* ordered InAs0.25P0.75 (space group No. 38): G0W0 from r2SCAN, with spin-orbit coupling where it matters, averaged at 300 K, over all directions ⟨mh*⟩ (G₀W₀) 0.47 m₀
* ordered Cd0.5Zn0.5Te (space group No. 122): G0W0 from r2SCAN, with spin-orbit coupling where it matters, averaged at 300 K, over all directions ⟨mh*⟩ (G₀W₀) 0.49 m₀
* Al2GeSe (space group No. 115): G0W0 from r2SCAN, with spin-orbit coupling where it matters, averaged at 300 K, over all directions ⟨mh*⟩ (G₀W₀) 0.46 m₀
* BeAl2SiN4 (space group No. 121): G0W0 from r2SCAN, with spin-orbit coupling where it matters, averaged at 300 K, over all directions ⟨mh*⟩ (G₀W₀) 1.21 m₀
* Sr2Ca2Bi2O (space group I4/mmm): G0W0 from r2SCAN, with spin-orbit coupling where it matters, averaged at 300 K, over all directions ⟨mh*⟩ (G₀W₀) 0.263 m₀
* Sr3Ga3NbSi2O14 (space group No. 150): G0W0 from r2SCAN, with spin-orbit coupling where it matters, averaged at 300 K, over all directions ⟨mh*⟩ (G₀W₀) 2.95 m₀
* Mg2HgSe3 (space group No. 9): G0W0 from r2SCAN, with spin-orbit coupling where it matters, averaged at 300 K, over all directions ⟨mh*⟩ (G₀W₀) 1.118 m₀
* Sn2Sb2Te5 (space group P-3m1): G0W0 from r2SCAN, with spin-orbit coupling where it matters, averaged at 300 K, over all directions ⟨mh*⟩ (G₀W₀) 0.325 m₀
* SrMg2P2 (space group No. 164): G0W0 from r2SCAN, with spin-orbit coupling where it matters, averaged at 300 K, over all directions ⟨mh*⟩ (G₀W₀) 0.842 m₀
* Mg2Sn3O8 (space group P4332): G0W0 from r2SCAN, with spin-orbit coupling where it matters, averaged at 300 K, over all directions ⟨mh*⟩ (G₀W₀) 10.27 m₀
* AgGaGeSe4 (space group No. 82): G0W0 from r2SCAN, with spin-orbit coupling where it matters, averaged at 300 K, over all directions ⟨mh*⟩ (G₀W₀) 1.177 m₀
* TlLaO3 (space group No. 11): G0W0 from r2SCAN, with spin-orbit coupling where it matters, averaged at 300 K, over all directions ⟨mh*⟩ (G₀W₀) 2.34 m₀